Computed values

| Crystal | Space group | Case | Functional | Remark | Result |
|---|---|---|---|---|---|
| SnGeO4(100) surface | Pmmm | film 7.6 angstroms in thickness | hybrid DFT (HSE06) | - | computed electronic band gap 2.1 eV |
| MgZn2S2Se | Cm | neutral Mg vacancy, 36-atom cell, from the pure elements | r²SCAN+rVV10 | - | defect formation enthalpy ΔHf 5.9 eV |
| Ta4SnC2P(11-20) surface | P-6m2 | film 6.5 angstroms in thickness | r²SCAN+SOC | - | computed electronic band gap 0.0 eV |
| In3GaTeS3 | Pm | neutral indium vacancy (VIn) (next to 1 Ga, 1 S and 4 Te), 32-atom supercell, elemental reference states | hybrid DFT (HSE06) | doubtful: it includes the strain energy of another functional's geometry | defect formation enthalpy ΔHf 2.6 eV |
| Sc2Zn2O5 | P-3m1 | (10-10) surface, 5.5 Å film | optPBE-vdW | doubtful: it includes the strain energy of another functional's geometry | γ_surf 0.9 J m⁻² |
| Sc2ZrAl6 | P6/mmm | - | DFT (PBEsol) | - | density of electronic states g(E) within roughly 0.4 eV on either side of the Fermi level 0.377 states/eV per atom |
| CuGaTeS | Cc | - | MACE-MPA-0+D3(BJ) (machine-learned potential) | - | E_form -0.4 eV atom⁻¹ |
| A15 Cr3Pt | - | - | MS0 | - | density of electronic states g(E) within roughly 0.4 eV on either side of the Fermi level 1.307 states/eV per atom |
| MgBeSe2(010) surface | Cm | film 5.8 angstroms in thickness | DFT (PBEsol) | - | VBM depth below vacuum 5.9 eV |
| Ag2InGaSe2Te2 | C2 | Br substituting for Se, 1 in 8 | DFT (PBEsol) | - | substitution energy 0.5 eV |
| BaGeAs2(110) surface | I-42d | film 15.8 angstroms in thickness | DFT (r2SCAN) | - | VBM depth below vacuum 3.8 eV |
| TeI4 | P-1 | selenium-for-tellurium substitution (SeTe), 1 of 6 replaced | rVV10 | - | lattice parameter a 7.088 Å; lattice parameter b 7.222 Å; lattice constant c 8.434 Å; average bond length at the dopant site (6 nearest neighbors) 2.928 Å; change in average atomic volume -1.355 % |
| Pd8Zn2Sb | C2/m | (110) surface, 3.9 Å film | vdW-DF-cx | - | electron work function 4.7 eV |
| Au5Zn2Ga2 | C2/m | - | hybrid DFT (HSE06) | doubtful: it includes the strain energy of another functional's geometry | E_form -0.2 eV atom⁻¹ |
| Al7P5As2 | R3m | neutral arsenic vacancy (VAs) (site 1 of 2), 56-atom supercell, elemental reference states | vdW-DF-cx | doubtful: it includes the strain energy of another functional's geometry | defect formation enthalpy ΔHf 3.6 eV |
| ZrNi2Cu(100) surface | I4/mmm | film 7.6 angstroms in thickness | r²SCAN+rVV10 | - | density of electronic states g(E) within roughly 0.2 eV on either side of the Fermi level 0.824 states/eV per atom |
| Sr3HfFeRuO9 | P3m1 | - | DFT (r2SCAN) | - | E_form -2.7 eV atom⁻¹ |
| Sr3MgIn2 | - | slab cut parallel to the (110) plane, thickness ~9 Å, Sn replacing the outermost In atoms | DFT (PBEsol) | - | electron work function 3.2 eV |
| Sc4Ru3Ga | R-3m | neutral scandium vacancy (VSc) (next to 1 Ga, 7 Ru and 6 Sc), 32-atom supercell, elemental reference states | MACE-MPA-0 (machine-learned potential) | - | defect formation enthalpy ΔHf 2.2 eV |
| In3GaTe3Se | - | sheet | DFT (PBEsol) | - | E_form -0.3 eV atom⁻¹ |
| Ba2ThAg2Se5 | C2/m | (100) surface, 12.7 Å film | vdW-DF2 | doubtful: it includes the strain energy of another functional's geometry | γ_surf 0.6 J m⁻² |
| Li4Ca3Si2N6 | C2/m | neutral silicon-on-lithium antisite (SiLi), 30-atom supercell, elemental reference states | DFT (r2SCAN) | - | defect formation enthalpy ΔHf 4.2 eV |
| TiMoSeTe3 | P3m1 | neutral Te vacancy (site 2 of 6), 36-atom cell | r²SCAN+rVV10 | doubtful: the cell, or its vacuum, may be too small for this result | mean radial displacement of the defect's first coordination shell (positive outward) 0.794 Å; largest displacement of a host atom 1.884 Å |
| Ca2Pt3PdGe4 | P-4m2 | neutral calcium vacancy (VCa), 30-atom supercell, elemental reference states | DFT (PBEsol) | doubtful: it relaxed to a cell whose proportions differ from the given one's by over 8% | defect formation enthalpy ΔHf 3.6 eV |
| HfZr2CN2(110) surface | I4/mmm | film 9.1 angstroms in thickness | DFT-LDA | - | computed electronic band gap 0.0 eV |
| Co4NiCu | R3 | neutral interstitial carbon (C_i), supercell size: 24 atoms | DFT (r2SCAN) | - | density of electronic states g(E) within roughly 0.4 eV on either side of the Fermi level 0.836 states/eV per atom; electron spin polarization in an energy window around EF -61.35 %; largest atomic spin magnetic moment 1.960 μB |
| Ti5Ta2Nb | Fmm2 | neutral titanium vacancy (VTi) (site 1 of 3), 32-atom supercell, elemental reference states | DFT (r2SCAN) | - | defect formation enthalpy ΔHf 2.4 eV |
| ZnGePAs(010) surface | Cc | film 3.9 angstroms in thickness | DFT (PBEsol) | - | electron affinity (EA) 4.4 eV |
| Cs2PtI2Br2 | Pmm2 | - | PET-OMat-S (machine-learned potential) | - | E_form -1.2 eV atom⁻¹ |
| Nb5S2 | P-1 | neutral niobium vacancy (VNb) (13-fold site), Nb-rich limit, 28-atom supercell | DFT (r2SCAN) | - | defect formation enthalpy ΔHf 1.4 eV |
| AlOCl | Pca21 | nanosheet, thickness 1 layer | r²SCAN+D3(BJ) | - | computed Eg (direct) 5.089 eV |
| ErSCl | Pmmn | nanosheet, 2 layers thick | r²SCAN+D3(BJ) | - | electron affinity (EA) 6.1 eV |